Computed values

Formula  Symmetry  Case  Functional  Remark  Result
otherwise hydrogen-saturated 2×1 silicon (001) surface  -  band of the umbrella of SiH3 bonded to Si (one mode per cell) at the reacting site after the step SiH3CH3(g) → SiH3* + CH3* (at the two atoms of one dimer (bare Si and bare Si)), 2.4 nm² cell  rev-vdW-DF2  not checked against measurements; the product may have lower forms  IR intensity per cell with the field normal to the surface 110 km/mol
MoSi2  I4/mmm, no. 139  Sb substituting for Si, rich limits set by the pure elements or spontaneous vacancies, ignoring other compounds  PBEsol on r2SCAN geometries  not checked against measurements; may not be converged with the cell's size  Sb impurity formation energy in the Mo-rich limit, referenced to bulk Sb 1.32 eV; Sb impurity formation energy in the Si-rich limit, referenced to bulk Sb 2.23 eV
uncovered (111) face of iridium  -  C atom (in C2H5Ga; bonded to 2 H, C and Ga) of reacted GaEt3 (split into C2H5Ga (on Ir) and 2 × C2H5 (on Ir)), coverage 0.98 per nm²  r2SCAN ΔSCF on r2SCAN+rVV10 geometries  its lab check passed, but had no case like this; other products may be lower  BE(C 1s) relative to the Fermi edge with single-line experimental calibration 283.65 eV
gas-phase ion-pair formation e⁻ + Te(NH2)(NHtBu) → Te(NHtBu)⁺ + NH2⁻ + e⁻  -  -  r2SCAN-D4//ωB97X-D3(BJ)  not checked against measurements; a ground state's spin is unsure  thermodynamic threshold energy at 0 K 8.93 eV